Simulation summary

Calculations on monoclinic BaSb3 (C2/m) with r2SCAN+rVV10 yield a share of sunlight that a flat surface absorbs of 57 %, a plasmonic quality −ε1/ε2 at 633 nm of 0.00, a reflectance at 633 nm of 45 %, a transmittance of daylight through a film 10 nm thick of 23 %, a contrast of the reflectance between polarisations at 633 nm of 11 points and a ratio of the second-greatest to the greatest of the three principal plasma energies of 0.67.
With r2SCAN+rVV10, we obtain for tetragonal Zr4CoP (P4/mcc) a share of sunlight that a flat surface absorbs of 40 %, a plasmonic quality −ε1/ε2 at 633 nm of 0.03 and a reflectance at 633 nm of 55 %.
With r2SCAN+rVV10, we obtain for Ca3PtN (Cmcm) a share of sunlight that a flat surface absorbs of 61 %, a plasmonic quality −ε1/ε2 at 1550 nm of 1.58, a reflectance at 1550 nm of 76 % and a contrast of the reflectance between polarisations at 1550 nm of 28 points.
With r2SCAN+rVV10, we obtain for orthorhombic Mo2BC (Cmcm) a share of sunlight that a flat surface absorbs of 38 %, a plasmonic quality −ε1/ε2 at 633 nm of 0.00 and a reflectance at 633 nm of 62 %.